First-principles data

Task: estimate the r²SCAN result for a titanium interstitial defect in sapphire (aluminum oxide).
Answer: net atomic charge of Ti from Bader analysis, defect charge state 0 0.32 e

Task: estimate the r2SCAN+rVV10 result for interstitial Ti in zinc-blende InP (space group F-43m).
Answer: net atomic charge of Ti from Bader analysis, defect charge state +3 1.45 e, net atomic charge of Ti from Bader analysis, defect charge state +2 1.30 e and net atomic charge of Ti from Bader analysis, defect charge state +1 1.09 e

Task: estimate the r²SCAN result for titanium incorporated on the carbon sublattice in 3C-silicon carbide.
Answer: net atomic charge of Ti from Bader analysis, defect charge state +3 1.29 e, net atomic charge of Ti from Bader analysis, defect charge state +2 1.24 e, net atomic charge of Ti from Bader analysis, defect charge state +1 1.16 e and net atomic charge of Ti from Bader analysis, defect charge state 0 1.02 e

Task: estimate the r2SCAN+rVV10 result for titanium incorporated on the molybdenum sublattice in 2H-molybdenum ditelluride (remark: this charge state isn't settled).
Answer: net atomic charge of Ti from Bader analysis, defect charge state 0 1.40 e